Crystal & Symmetry & Functional & Remark & Magnetic moment per atom [Bohr magnetons per atom] \\
\hline
CaBr$_2$ & R-3m & r²SCAN+rVV10 & - & 0.00 \\
BaMnSnP2 & Cmcm & DFT-r2SCAN & - & 0.00 \\
Ir$_2$Li$_7$ & P-3m1 & DFT-r2SCAN & - & 0.00 \\
Mo$_2$MnLiO$_8$ & C2/m & r²SCAN+U & - & 0.00 \\
KBiP2S6 & P2_1 & DFT-r2SCAN & - & 0.00 \\
Li$_7$H$_3$O$_2$ & I4/mmm & DFT-r2SCAN & - & 0.00 \\
ZrSrSe$_3$ & Pnma & r²SCAN+D3 & - & 0.00 \\
TiU$_3$Sb$_5$ & P6$_3$/mcm & DFT-PBE & - & 0.87 \\
Rb$_2$GeTeO$_6$ & R3 & DFT-r2SCAN & - & 0.00 \\
Th2ZnAl3 & P6/mmm & DFT-r2SCAN & - & 0.00 \\
RbCs$_3$O$_2$ & Pm & DFT-r2SCAN & - & 0.00 \\
Rb$_3$ErP$_2$O$_8$ & P-3m1 & DFT-r2SCAN & 4f moments left out & 0.00 \\
Mn$_3$K$_4$F$_{12}$ & I4/mmm & r²SCAN+U & - & 0.00 \\
Cu$_3$O$_2$H$_2$F$_4$ & P2$_1$/c & DFT-r2SCAN & - & 0.00 \\
SnZnBa & P6$_3$/mmc & DFT-PBE & - & 0.00 \\
Rh$_2$CaSi$_2$ & I4/mmm & DFT-PBE & - & 0.00 \\